DFT results

With r2SCAN on r2SCAN+rVV10 geometries, we obtain for a W atom (in C5O5W; bonded to 5 C, and to 3 Al of the surface) of the adsorbed product of the step W(CO)6 → W(CO)5* + CO* on pristine Al(111) (θ = 0.91 nm⁻²) (remark: the product may have lower forms) a ground-state Bader charge of W of 1.15 e, a Bader charge on W in the core-hole state, including the charge of the hole of 0.77 e and a core-hole-induced increase in the adsorbate's Bader electron count (overestimates CT) of 0.92.
Calculations on beryllium-doped ZrO2, antipolar orthorhombic phase (Pbca), 3.12% of cation sites doped, 1.56% of oxygen sites vacant as compensation (film constrained in plane to the (111) net of the polar phase, biaxially strained by -2%, own lowest-energy orientation, alloy modeled by one Zr31BeO63 SQS) with r2SCAN+rVV10 (remark: not checked against measurements) yield a total energy relative to the ferroelectric orthorhombic (Pca2_1) film of -26.8 meV per formula unit.
Calculations on interstitial O near the interface of Al2O3 on cation-terminated In0.5Ga0.5As(001) (6.0 Å into the In0.5Ga0.5As from interface 2, the lower cation-terminated (001) face of In0.5Ga0.5As against Al2O3, bonded to 1 As + 1 Ga + 1 In at charge +2, bonded to 2 Ga + 2 In at charge -2) with DFT-HSE06 (remark: one site in one model; a metastable level; its depth differs with its charge; this method missed its lab check; includes rebonding) yield a ΔQ (+2/+1) of 25.3 amu^½ Å.
Calculations on an N atom (in C4H12NSi; bonded to 2 C and Si, and to Ga of the surface) of reacted SiMe2(NMe2)2 (split into C4H12NSi (on Ga and O) and C2H6N (on Ga)) on bare β-Ga2O3(010) (coverage 0.73 per nm²) with r2SCAN ΔSCF on r2SCAN+rVV10 geometries (remark: its lab check passed, but had no case like this; the surface is metastable, as it has a lower form; other products may be lower) yield a N 1s BE (vs. E_vac of the adsorbate-free surface, one-point calibration to experiment) of 405.41 eV.